- the aqueous equilibrium [SiO2(OH)2]²⁻ + C6H6O ⇌ [SiO2(C6H5O)(OH)]²⁻ + H2O, ligand, in any protonation state: phenolate: r2SCAN-D4/SMD//B3LYP-D4 with no outer waters (remark: not checked against measurements, and ωB97M-V/SMD's mean absolute error on binding constants is 8.1 log units) log_10 K (25 °C) -0.9
- Pca21-phase ZrO₂ doped with 3.12% Y and 3.12% Ga (cation-site basis) and containing 1.56% compensating O vacancies (O-site basis), cell and ions relaxed to zero stress, single Zr₃₀YGaO₆₃ SQS cell: r2SCAN+rVV10 (remark: not checked against measurements) Hill average of the bulk modulus, K_H 207 GPa, Hill average of the shear modulus, μ_H 96 GPa
- OH-terminated amorphous SiO₂ (4.1 OH nm⁻²), reaction OctPO3H2 → C8H18O3P* + H* (by O-H scission, opening one of the surface's Si-O bonds; OctPO3H2 = octylphosphonic acid), 2.90 nm² slab cell, gas phase at 10 Pa: transition-state theory on ωB97M-V//r2SCAN+rVV10 (remark: r2SCAN+rVV10 missed its lab check on sticking probabilities; a lower path may exist; one patch of a glass that a learned potential made; the product can fall back, so it assumes a further step that takes 1 s; the slab has a lower form) log10(net TOF / s⁻¹) at 150 °C, without competing reactions 2.0, log10(net TOF / s⁻¹) at 250 °C, without competing reactions 0.8, log10(net TOF / s⁻¹) at 350 °C, without competing reactions -2.1, log10(net TOF / s⁻¹) at 450 °C, without competing reactions -4.3
- the gas-phase dissociative electron attachment e⁻ + BH2(SiH3) → BH2 + SiH3⁻: PBE0-D3(BJ)//ωB97X-D3(BJ) (remark: not checked against measurements) minimum energy thermochemically required for the reaction at 0 K 2.24 eV
- Li1 Pd2 Sn1 [Fm-3m, no. 225], monocrystalline, zero surface specularity, mean over crystallographic orientations: r2SCAN with spin–orbit coupling + a Boltzmann size-effect model (remark: not checked against measurements; its bulk resistivity comes from a calculation that missed its lab check; the phonons aren't converged; the lattice has imaginary phonons at 295 K in one or more functionals) electrical resistivity as a 5 nm thin film at 295 K 17.8 uOhm cm, electrical resistivity as a 10 nm thin film at 295 K 13.8 uOhm cm, electrical resistivity as a 20 nm thin film at 295 K 11.5 uOhm cm, electrical resistivity as a 50 nm thin film at 295 K 10.1 uOhm cm
- hydroxyl-covered (0001) face of alpha-Al₂O₃ with 15.3 bridged OH groups/nm², cell's unreacted O-H bonds (15, held in place) around the step O-H* + Hf(MeCp)2Me(OMe) → O-Hf(MeCp)2(OMe)* + CH4, cell covering 1.4 square nanometres: PBEsol Born charges (remark: not checked against measurements; rough, from few k-points) total infrared stretching intensity before the reaction step, polarised perpendicular to the surface 101 km/mol
- GaF₃(01-12) with a single extra GaF₃ formula unit, reaction Ga* + F* + CH4(g) → Ga(CH3)* + HF(g) at the added Ga atom (originally bonded to 6 F), simulation cell with a 2.01 nm² cross-section parallel to the surface: rev-vdW-DF2//r2SCAN+rVV10 (remark: not checked against measurements) ΔE_uptake of the ligand 0.36 eV
- SiH₂CH₃ dissociation into CH₃ and SiH₂ on the Si-terminated (011) surface of PtSi (lattice axes b < a < c): r2SCAN+rVV10//rev-vdW-DF2 (remark: the same calculation in rev-vdW-DF2 missed its lab check) transition-state energy relative to the adsorbed reactant 1.20 eV
- reaction Zr(CH3)* → Zr* + CH3* on Si-terminated ZrSi2(021) (axes c < a < b): optB88-vdW//rev-vdW-DF2 (remark: this method puts whole depositions too far uphill) Δ_rE for separately adsorbed species -0.42 eV
- Mg at the Σ3 (112)[1-10] symmetric tilt grain boundary in fcc Al, one solute atom per 0.78 nm²: RPBE (remark: only its sign in r2SCAN was checked against measurements) Rice-Wang embrittlement energy per solute atom, signed negative for embrittlers and positive for cohesion enhancers, solute at its lowest-energy site on either fracture surface -0.11 eV
- amorphous InGaZnO₄ with a surface OH density of 6.9 nm⁻², C atom (bonded to H and 2 C; one of 4 alike) of intact adsorbed InCp, surface coverage 0.86 nm⁻²: r2SCAN ΔSCF on r2SCAN+rVV10 geometries (remark: its lab check passed, but had no case like this; one small patch, and a learned potential made the glass; the surface is metastable, as it has a lower form; partly dissociated, with a bond stretched by over 18%) C 1s core-level binding energy (CLBE, from the surface's pre-adsorption vacuum level, aligned to one measured peak) 288.53 eV
- formation of the TaHCl₂⁺/H⁻ ion pair in electron collisions with free TaH₂Cl₂ molecules: ωB97M-V//ωB97X-D3(BJ) (remark: not checked against measurements) minimum energy thermochemically required for the reaction at 0 K 10.08 eV